Relaxed structures from a DFT study of P on Al's site in Al2O3 (R-3c)

They can include metastable forms, forms that only their symmetry keeps from distorting, and reference structures, such as a clean host or a free molecule. Many lattices were held, and may come from another functional. Learned potentials proposed many of the starting structures, and made any amorphous part.

A supercell with the defect (31 Al, 48 O and 1 P atoms, charge -2), relaxed in r2SCAN:
80
Lattice="4.7596 8.2438 0 9.5191 0 0 4.7596 -2.7479 -8.6642" pbc="T T T"
Al 16.659 4.121 -8.535
Al 9.521 0.01 -8.44
Al 14.268 -0.004 -8.439
Al 11.907 4.114 -8.439
O 5.552 -1.406 -7.72
O 7.905 0.016 -7.72
O 12.719 5.512 -7.719
O 10.455 -1.366 -7.592
O 12.617 -0.105 -7.585
O 10.258 1.491 -7.585
O 14.992 1.494 -7.591
O 12.819 2.735 -7.586
O 8.056 2.753 -7.606
O 10.249 3.994 -7.59
O 15.015 4.011 -7.606
O 17.383 5.601 -7.606
Al 7.143 1.318 -6.784
Al 9.564 5.527 -6.783
Al 14.228 5.519 -6.783
Al 11.899 1.373 -6.74
Al 11.904 -1.399 -6.282
Al 9.495 2.754 -6.282
Al 14.296 2.765 -6.282
O 4.039 -1.488 -5.425
O 9.069 -1.49 -5.365
P 7.138 -1.374 -5.409
O 11.206 0.11 -5.412
O 6.273 0.347 -5.365
O 8.592 1.366 -5.424
O 13.34 1.404 -5.411
O 11.153 2.605 -5.412
O 6.406 2.692 -5.421
O 8.742 4.2 -5.421
O 13.546 4.24 -5.425
O 10.84 5.26 -5.362
O 15.79 5.467 -5.422
Al 7.14 4.12 -4.587
Al 4.687 0.025 -4.538
Al 9.578 0.047 -4.538
Al 11.912 4.046 -4.538
Al 7.112 1.444 -4.093
Al 11.899 1.373 -4.092
Al 9.47 5.435 -4.093
Al 14.355 5.482 -4.094
O 3.278 0.016 -3.25
O 8.117 0.112 -3.228
O 5.475 1.276 -3.207
O 10.274 1.273 -3.25
O 12.625 2.832 -3.249
O 7.877 2.881 -3.249
O 5.694 4.101 -3.249
O 10.434 4.101 -3.207
O 12.697 5.28 -3.23
O 7.844 5.382 -3.248
O 10.123 6.974 -3.23
O 15.027 6.985 -3.206
Al 11.899 6.869 -2.822
Al 4.744 2.742 -2.38
Al 9.531 2.735 -2.379
Al 7.144 6.885 -2.379
Al 4.757 0.006 -1.878
Al 9.528 -0.002 -1.878
Al 7.139 4.121 -1.93
Al 11.895 4.114 -1.878
O 1.662 -0.121 -1.079
O 6.407 -0.1 -1.102
O 4.033 1.496 -1.079
O 8.754 1.504 -1.127
O 10.966 2.743 -1.079
O 6.228 2.757 -1.081
O 4.068 4.03 -1.127
O 8.777 4.012 -1.081
O 6.415 5.592 -1.081
O 11.161 5.594 -1.102
O 8.599 6.827 -1.127
O 13.373 6.866 -1.1
Al 7.134 1.362 -0.252
Al 4.754 5.506 -0.251
Al 9.532 5.495 -0.252
Al 2.38 1.373 -0.007

A supercell with the defect (31 Al, 48 O and 1 P atoms, charge -2), relaxed in HSE06:
80
Lattice="4.7596 8.2438 0 9.5191 0 0 4.7596 -2.7479 -8.6642" pbc="T T T"
Al 16.659 4.121 -8.538
Al 9.521 0.011 -8.439
Al 14.267 -0.005 -8.438
Al 11.909 4.114 -8.438
O 5.551 -1.406 -7.718
O 7.905 0.016 -7.719
O 12.719 5.511 -7.718
O 10.453 -1.365 -7.59
O 12.616 -0.105 -7.585
O 10.259 1.492 -7.585
O 14.992 1.493 -7.59
O 12.82 2.734 -7.585
O 8.057 2.754 -7.606
O 10.25 3.994 -7.589
O 15.015 4.01 -7.606
O 17.382 5.601 -7.606
Al 7.144 1.32 -6.785
Al 9.563 5.527 -6.784
Al 14.229 5.518 -6.784
Al 11.899 1.373 -6.74
Al 11.904 -1.399 -6.282
Al 9.496 2.755 -6.282
Al 14.297 2.764 -6.282
O 4.039 -1.488 -5.425
O 9.059 -1.492 -5.361
P 7.137 -1.375 -5.41
O 11.206 0.109 -5.412
O 6.278 0.342 -5.362
O 8.594 1.366 -5.425
O 13.34 1.404 -5.411
O 11.153 2.605 -5.412
O 6.408 2.691 -5.423
O 8.744 4.202 -5.422
O 13.546 4.239 -5.425
O 10.844 5.266 -5.361
O 15.788 5.467 -5.422
Al 7.14 4.12 -4.59
Al 4.687 0.026 -4.539
Al 9.579 0.046 -4.539
Al 11.912 4.045 -4.539
Al 7.111 1.444 -4.094
Al 11.899 1.373 -4.091
Al 9.471 5.434 -4.094
Al 14.356 5.483 -4.094
O 3.28 0.016 -3.25
O 7.877 2.881 -3.25
O 8.116 0.109 -3.231
O 5.475 1.277 -3.207
O 10.273 1.272 -3.25
O 12.624 2.832 -3.249
O 5.694 4.101 -3.25
O 10.434 4.101 -3.208
O 12.695 5.281 -3.232
O 7.845 5.381 -3.249
O 10.124 6.974 -3.231
O 15.028 6.985 -3.208
Al 11.898 6.869 -2.84
Al 4.744 2.742 -2.38
Al 9.531 2.734 -2.38
Al 7.144 6.885 -2.38
Al 4.758 0.007 -1.875
Al 9.528 -0.004 -1.875
Al 7.14 4.121 -1.929
Al 11.893 4.115 -1.875
O 1.662 -0.122 -1.078
O 6.406 -0.099 -1.1
O 4.034 1.497 -1.078
O 8.754 1.503 -1.127
O 10.965 2.743 -1.078
O 6.228 2.758 -1.08
O 4.068 4.03 -1.127
O 8.776 4.011 -1.081
O 6.416 5.593 -1.081
O 11.16 5.593 -1.1
O 8.6 6.827 -1.126
O 13.375 6.866 -1.099
Al 7.132 1.362 -0.252
Al 4.754 5.507 -0.252
Al 9.532 5.494 -0.252
Al 2.379 1.374 -0.001

A supercell with the defect (31 Al, 48 O and 1 P atoms, charge -2), relaxed in PBEsol:
80
Lattice="4.7596 8.2438 0 9.5191 0 0 4.7596 -2.7479 -8.6642" pbc="T T T"
Al 16.659 4.121 -8.526
Al 9.522 0.009 -8.436
Al 14.267 -0.003 -8.436
Al 11.907 4.113 -8.436
O 5.555 -1.404 -7.711
O 7.904 0.012 -7.711
O 12.716 5.514 -7.71
O 10.458 -1.369 -7.597
O 12.616 -0.106 -7.585
O 10.257 1.493 -7.585
O 14.992 1.498 -7.596
O 12.821 2.735 -7.585
O 8.055 2.754 -7.608
O 10.245 3.992 -7.595
O 15.015 4.011 -7.608
O 17.384 5.6 -7.608
Al 7.142 1.321 -6.783
Al 9.563 5.525 -6.782
Al 14.232 5.518 -6.783
Al 11.898 1.373 -6.74
Al 11.904 -1.398 -6.28
Al 9.497 2.755 -6.28
Al 14.296 2.763 -6.28
O 4.039 -1.491 -5.423
O 9.069 -1.488 -5.376
P 7.139 -1.375 -5.415
O 11.205 0.109 -5.412
O 6.27 0.35 -5.376
O 8.591 1.368 -5.423
O 13.34 1.403 -5.411
O 11.154 2.604 -5.411
O 6.41 2.69 -5.427
O 8.743 4.205 -5.427
O 13.549 4.24 -5.423
O 10.842 5.254 -5.374
O 15.785 5.466 -5.427
Al 7.14 4.12 -4.589
Al 4.691 0.021 -4.539
Al 9.572 0.046 -4.539
Al 11.914 4.05 -4.539
Al 7.113 1.439 -4.091
Al 11.899 1.373 -4.091
Al 9.475 5.438 -4.091
Al 14.349 5.484 -4.092
O 7.878 2.883 -3.251
O 5.695 4.1 -3.251
O 7.843 5.382 -3.251
O 3.278 0.016 -3.247
O 8.118 0.115 -3.224
O 5.475 1.273 -3.208
O 10.274 1.273 -3.247
O 12.624 2.831 -3.247
O 10.437 4.102 -3.209
O 12.698 5.277 -3.225
O 10.118 6.973 -3.226
O 15.024 6.988 -3.208
Al 11.898 6.87 -2.778
Al 4.746 2.742 -2.383
Al 9.531 2.736 -2.382
Al 7.143 6.884 -2.382
Al 4.752 0.007 -1.877
Al 9.531 0.002 -1.877
Al 7.14 4.121 -1.93
Al 11.897 4.109 -1.877
O 1.664 -0.119 -1.076
O 6.413 -0.107 -1.113
O 4.03 1.497 -1.076
O 8.755 1.507 -1.125
O 10.968 2.74 -1.076
O 6.228 2.756 -1.082
O 4.071 4.027 -1.125
O 8.778 4.011 -1.083
O 6.414 5.594 -1.083
O 11.163 5.602 -1.112
O 8.596 6.826 -1.125
O 13.365 6.864 -1.111
Al 7.134 1.361 -0.255
Al 4.753 5.506 -0.255
Al 9.532 5.496 -0.255
Al 2.379 1.374 -0.006

A supercell with the defect (31 Al, 48 O and 1 P atoms, charge -2), relaxed in RPBE:
80
Lattice="4.7596 8.2438 0 9.5191 0 0 4.7596 -2.7479 -8.6642" pbc="T T T"
Al 16.659 4.121 -8.534
Al 9.522 0.009 -8.435
Al 14.268 -0.003 -8.435
Al 11.906 4.114 -8.435
O 5.556 -1.4 -7.704
O 7.908 0.009 -7.704
O 12.712 5.513 -7.704
O 10.454 -1.369 -7.596
O 12.618 -0.103 -7.584
O 10.26 1.489 -7.585
O 14.995 1.494 -7.596
O 12.817 2.735 -7.585
O 8.05 2.754 -7.608
O 10.247 3.996 -7.595
O 15.018 4.015 -7.608
O 17.386 5.596 -7.608
Al 7.143 1.321 -6.785
Al 9.563 5.526 -6.784
Al 14.23 5.518 -6.784
Al 11.899 1.373 -6.74
Al 11.904 -1.399 -6.281
Al 9.496 2.754 -6.281
Al 14.296 2.764 -6.281
O 4.038 -1.488 -5.425
O 9.066 -1.484 -5.377
P 7.138 -1.374 -5.414
O 11.204 0.106 -5.412
O 6.267 0.346 -5.378
O 8.595 1.367 -5.424
O 13.344 1.405 -5.411
O 11.151 2.608 -5.411
O 6.408 2.693 -5.427
O 8.742 4.202 -5.427
O 13.547 4.237 -5.424
O 10.847 5.254 -5.376
O 15.788 5.467 -5.427
Al 7.14 4.12 -4.589
Al 4.688 0.02 -4.539
Al 9.573 0.049 -4.539
Al 11.916 4.048 -4.539
Al 7.111 1.44 -4.094
Al 11.899 1.373 -4.091
Al 9.475 5.435 -4.094
Al 14.352 5.485 -4.094
O 7.881 2.879 -3.251
O 5.691 4.099 -3.251
O 7.844 5.385 -3.251
O 3.274 0.016 -3.247
O 8.114 0.118 -3.225
O 5.477 1.276 -3.208
O 10.276 1.276 -3.247
O 12.626 2.828 -3.246
O 10.434 4.103 -3.209
O 12.703 5.278 -3.226
O 10.118 6.968 -3.226
O 15.026 6.984 -3.209
Al 11.899 6.869 -2.811
Al 4.745 2.741 -2.381
Al 9.531 2.736 -2.381
Al 7.143 6.884 -2.381
Al 4.754 0.007 -1.875
Al 9.53 0 -1.875
Al 7.14 4.121 -1.93
Al 11.896 4.111 -1.874
O 1.662 -0.113 -1.075
O 6.41 -0.101 -1.112
O 4.026 1.493 -1.075
O 8.755 1.503 -1.124
O 10.973 2.738 -1.075
O 6.232 2.756 -1.082
O 4.068 4.03 -1.123
O 8.777 4.015 -1.082
O 6.412 5.591 -1.082
O 11.16 5.598 -1.111
O 8.6 6.827 -1.123
O 13.371 6.863 -1.11
Al 7.134 1.36 -0.255
Al 4.752 5.507 -0.254
Al 9.533 5.496 -0.255
Al 2.38 1.373 -0.002
